Task: estimate the DFT (r2SCAN) result for ZrNi5Sb (P4/mmm, no. 123).
Answer: K_0 156 GPa

Q: What does DFT (r2SCAN) give for RuBiSb (P21/c)?
A: The K_0 is 113 GPa.

Q: What does DFT (r2SCAN) give for Y4Pt5Zn (C2/m, no. 12)?
A: The K_0 is 121 GPa.

Q: What does r²SCAN+U give for MoF3 (molybdenum trifluoride) (R-3c, no. 167)?
A: The K_0 is 26 GPa.

Task: estimate the DFT (r2SCAN) result for SrMg2MoN4 (Pmn2_1, no. 31).
Answer: K_0 105 GPa

Task: estimate the DFT (r2SCAN) result for Ta3W5 (P4/mmm).
Answer: K_0 273 GPa

Q: What does DFT (r2SCAN) give for X1-holmium monosilicate?
A: The K_0 is 154 GPa.

Task: estimate the DFT (r2SCAN) result for BaSc2O(BO3)2 (R32, no. 155).
Answer: K_0 73 GPa